Fe3Ru4Si in I4/mmm
functional: HISS
average volume per atom: 12.8 Å³/atom

InNiSb in F-43m
functional: WC
average volume per atom: 19.8 Å³/atom